Simulation summary

Calculations on monoclinic magnesium hexafluoroantimonate (C2, No. 5) with r2SCAN and r2SCAN+rVV10 (remark: signs depend on the cell's orientation) yield an electro-optical coefficient r32 of -0.03 pm/V and an electro-optical coefficient r63 of 0.02 pm/V.
With r2SCAN and r2SCAN+rVV10, we obtain for tetragonal Ca4 S1 Sb2 (I$\bar{4}$2d, No. 122) (remark: signs depend on the cell's orientation) an electro-optical coefficient r63 of -2.59 pm/V and an electro-optical coefficient r41 of -0.43 pm/V.